VCrB2 in Amm2, neutral B vacancy (site 2 of 2), supercell size: 28 atoms; DFT-HSE06; density of states N(E) averaged over approximately E_F ± 0.4 eV: 0.321 states/eV per atom